Calculated properties

crystal, case, functional, remark, result
the reaction CCCH2CH(O)O* → CCCH2CHO* + O* on W(110), -, harmonic transition-state theory on RPBE//rev-vdW-DF2, -, "log10 of the forward rate constant in s⁻¹ (200 °C) 8.4; log10 of the forward rate constant in s⁻¹ (300 °C) 9.3; log10 of the forward rate constant in s⁻¹ (400 °C) 10.0; log10 of the backward rate constant in s⁻¹ (300 °C, per site at unit coverages) 2.0"
reaction Me-amd* → CH3NC(CH3)NCH2* + H* on Al/Ni-terminated NiAl(110), "Me-amd: N,N'-dimethylacetamidinate", rev-vdW-DF2, -, C-H distance in the transition state (breaking bond) 1.57 Å; magnitude of the transition state's imaginary frequency (rigid slab) 890 cm-1; net Bader charge on the adsorbate in the transition state -1.11 e; zero-point correction to the forward barrier -0.16 eV
amorphous Al2O3 film surface with an areal OH density of 7.2/nm², "bis(ethylbenzene)molybdenum adsorbed on a full inhibitor layer of aniline (bound by aniline + OH* → C6H6N* + H2O; 4.5 per nm²), less one molecule per cell,, in-plane cell area 1.11 nm², pressure of the gas 10 Pa", transition-state theory on optB88-vdW//r²SCAN+rVV10, not checked against measurements; one patch of a glass that a learned potential made; the slab has a lower form; with estimated vibrations, "log10 of the equilibrium fractional coverage by the intact molecule, ignoring reactions (250 °C) -4.2"
diffusion of the Si vacancy along the Σ5 (310)[001] symmetric tilt grain boundary in fluorite CoSi2, -, GGA-PBEsol, not checked against measurements, "migration barrier (along [001]) 1.63 eV; migration barrier (along [1-30]) 1.97 eV; migration barrier in the easiest direction minus the bulk's -0.10 eV; migration barrier in the easiest direction minus the bulk's, plus the segregation energy -1.66 eV"
amorphous indium gallium zinc oxide with an atomic ratio of In:Ga:Zn = 1:2:1, "Ga atom (neighbours O at 1.82, 1.82, 1.85 and 1.86 Å; nearest metal In at 2.81 Å; 2.46 Å from the defect) at interstitial H (charge 0; as unbonded H; nearest metals Zn at 2.3 Å, Ga at 2.5 Å, Zn at 2.7 Å, Ga at 2.7 Å and In at 2.7 Å)", r²SCAN, a learned potential made the glass; this form is never the stable one in HSE06, net s spin on the atom (in its PAW sphere) -0.003 electrons; net p spin on the atom (in its PAW sphere) -0.005 electrons; net d spin on the atom (in its PAW sphere) 0.001 electrons
"SiGe:N (F-43m, N_N = 7.3×10²⁰ cm⁻³, 3.12% of Si sites)", "chemically ordered alloy, periodic neutral impurities, r2SCAN lattice of the undoped host, spin-orbit coupling neglected", HSE06 on r²SCAN geometries, not checked against measurements, theoretical mean energy of the impurity band in the gap (above the valence band edge) 0.66 eV; theoretical bottom of the impurity band in the gap (above the valence band edge) 0.13 eV; theoretical top of the impurity band in the gap (above the valence band edge) 0.85 eV; filling of the impurity band in the gap 50 %; share on N of the impurity band in the gap 13 %; share on N's neighbors of the impurity band in the gap 35 %
amorphous gallium zinc oxide with an atomic Ga:Zn ratio of 1:5, "O atom (neighbours Ga at 1.86 Å (which has 3 O), Zn at 2.02 Å (4 O), Zn at 2.07 Å (4 O), Zn at 2.10 Å (4 O); 2.69 Å from the defect) at an O vacancy (charge +1; the missing O was bonded to 2 Ga and 1 Zn; nearest metals Ga at 1.8 Å, Ga at 2.0 Å, Zn at 2.6 Å, Zn at 3.0 Å and Zn at 3.4 Å)", LAK on r²SCAN geometries, not checked against measurements; a learned potential made the glass; this form is never the stable one in HSE06, isotropic ¹⁷O hyperfine coupling -33.9 MHz; principal ¹⁷O hyperfine value (smallest in size) -24.1 MHz; principal ¹⁷O hyperfine value (middle in size) -24.3 MHz; principal ¹⁷O hyperfine value (largest in size) -53.4 MHz
one Sb atom on free-standing pristine monolayer 1H-TaS2, -, rev-vdW-DF2, not checked against measurements, barrier to pass through the sheet from where it lands 4.98 eV
isolated C adatom on Ag(111), -, transition-state theory on r²SCAN+rVV10, this method missed its lab check on barriers, rate per path of hopping in the easiest direction (25 °C) 1.6e+10 s⁻¹; rate per path of hopping in the easiest direction (100 °C) 5.8e+10 s⁻¹; rate per path of hopping in the easiest direction (250 °C) 2.5e+11 s⁻¹
gas-phase dissociation YCl2(NEtMe) → YCl(NEtMe) + Cl, -, ωB97M-V//ωB97X-D3(BJ), not checked against measurements, bond dissociation energy at 0 K 5.43 eV
"Si(100)-(2×1) slab fully F-capped at the dimers, one F per dimer atom", "etch step (*Si)2(*SiF)Si• + PF5(g) → (*Si)2(*SiF)SiF + PF4(g) (the dangling bond taking F from PF5), 1.18 nm² slab cell", RPBE//r²SCAN+rVV10, r2SCAN+rVV10 missed its lab check on barriers; includes a rearrangement after desorption; its electronic state is in doubt; semilocal DFT tends to lower or remove radicals' barriers; the path was followed in a higher electronic state, "overall barrier (largest rise from any state to a later one, desorption included) 1.11 eV"
"loss of one Br atom from adsorbed SiHBr to the surface, forming SiH* and Br*, on Si-terminated TaSi2(10-12)", -, rev-vdW-DF2, not checked against measurements; the surface itself rearranges, reaction energy (each species adsorbed separately) -0.39 eV
organosilicate glass (SiCOH) with two methyl groups to three Si (modelled as Si27C18O45H54), "reaction Si-CH3 + H2O → Si-OH + CH4 of one molecule with one Si-CH3 bond, at one 1.84 Å bond picked as typical, with the attacked Si bonded to 3 O and 1 C, and the leaving C to 3 H and 1 Si at angles of 110°, 111° and 111° to the bond", r²SCAN+rVV10, "barely checked against measurements; the glass is a bond-switching model; probably about 0.2 eV too low, to judge by coupled cluster on molecules", transition-state energy (relative to the free gas and the empty glass) 1.69 eV; activation barrier (from the molecule's lowest state beside the bond) 2.09 eV
Al at the Σ3 (111)[1-10] STGB of Mo (bcc), "substitutional at Mo site, 5.82 solute atoms/nm²", LAK + Landauer transport, the same calculation in r2SCAN missed its lab check on pure metals' clean boundaries; may not be converged, specific resistance added to the clean boundary's 0.664 fΩ m²; specific resistance 1.47 fΩ m²; mean electron reflection probability 63.1 %; Landauer conductance per area 0.4290 ×10¹⁵ S/m²
pristine (0001) facet of Co, "ordered monolayer of the alkyne C10H18 (R-C≡CH → RCC* + ½ H2, R = octyl), 4.76 molecules/nm², 1 per cell", rev-vdW-DF2, -, number of gauche bonds in the tails 0 per cell; mean number of bonds to the surface 6 per molecule; mean bond length from the molecule's C to the surface's Co 1.99 Å
SiH3⁺ + NbF4 + 2e⁻ fragmentation channel of gas-phase Nb(SiH3)F4 under electron impact, -, r²SCAN-D4//ωB97X-D3(BJ), not checked against measurements, thermochemical threshold energy at 0 K 10.13 eV
gaseous ZnMe(Me-amd)⁺, "doublet, cation of: (N,N'-dimethylacetamidinato)(methyl)zinc", ωB97X-D3(BJ), -, Zn-C distance (center to ligand) 1.929 Å; shortest Zn-N distance (center to ligand) 2.124 Å; longest Zn-N distance (center to ligand) 2.131 Å; smallest C-Zn-N angle 149 degrees; largest C-Zn-N angle 150 degrees; N-Zn-N angle 61 degrees
single Cr atom on free-standing ML 1T-ZrS2 with a top-bottom S vacancy pair at the shortest possible separation, "as-landed position, N_sheet = 46 with PBC", HSE06+rVV10 on r²SCAN+rVV10 geometries, the spin state depends on the k-mesh, highest filled level relative to the vacuum (on the atom's side) -5.12 eV; lowest empty level relative to the vacuum (on the atom's side) -4.78 eV
the gas-phase dissociative ionization e⁻ + AlCl2(OH) → AlCl(OH)⁺ + Cl + 2 e⁻, -, B2GP-PLYP-D3(BJ)//ωB97X-D3(BJ), not checked against measurements, thermochemical threshold energy at 0 K 12.49 eV
InGaZnO4 (amorphous), "Zn atom (bonded to 4 O; 2.97 Å from the defect) at interstitial H (charge +1; as a hydroxyl; nearest metals Ga at 2.4 Å, In at 2.6 Å, Ga at 2.8 Å, Ga at 2.9 Å and Zn at 3.0 Å)", HSE06 on r²SCAN geometries, such values missed their lab check; a learned potential made the glass; includes a lasting rearrangement of the glass, quadrupole coupling C_Q of ⁶⁷Zn -27.3 MHz
Si–N bond-breaking reaction between HF2⁻ and a cluster mimicking silicon nitride (Si(NH2)2F-NHSiH3) under aqueous conditions, "associative attack at 1 molar etchant, with 4 more water molecules included explicitly", ωB97M-V/C-PCM//B3LYP-D4, "this method missed its lab check; the change with temperature is unreliable; probably overstates the barrier, as another protonated group would leave first; another path, with a much lower barrier, may be taken instead; ωB97M-V's Si-N barriers are far below those from measured etch rates", "log10 of the Eyring rate per bond in s⁻¹ (80 °C, 1 mol/L of etchant) 4.8"
aluminum vacancy at a C15-structured Al2La surface with (331) orientation and an outermost La layer, "unreconstructed surface, lowest-energy termination", RPBE, not checked against measurements; this ideal face wouldn't be stable in equilibrium, "effective formation energy (against the bulk, stoichiometric crystal at 300 °C) 0.44 eV"
a Si dangling bond (backed by two Ge and one O) near the interface of HfO2/SiO2 on Si0.75Ge0.25(001) strained to Si, "0.4 Å into the Si0.75Ge0.25 from interface 4, the lower (001) face of Si0.75Ge0.25 against SiO2, total charge 0, reaction: among the atoms of Si-Cl + H2O, a step that breaks Si-Cl and forms Si-O, Hf-Cl and Cl-H", HISS, one path at one site in one model; a more direct path may be much lower; not checked against measurements, reverse barrier 1.56 eV
amorphous Si3N4 with 4.3 NH2 and 4.3 NH per 100 Å² of surface, "reaction N-H* + Hf(NEtMe)4 → N-Hf(NEtMe)3* + HNEtMe (Hf(NEtMe)4 = tetrakis(ethylmethylamido)hafnium) at a full inhibitor layer of butanal (bound by butanal → C4H8O*; 0.9 per nm²), in-plane cell area 1.16 nm², pressure of the gas 10 Pa", transition-state theory on r²SCAN+rVV10, not checked against measurements; its edge-sharing tetrahedra may be unusually reactive; one patch of a glass that a learned potential made; the slab has a lower form; with estimated vibrations, log10 of the reverse rate constant in s⁻¹ (250 °C) 7.7; log10 of the reaction probability per collision (250 °C) -3.0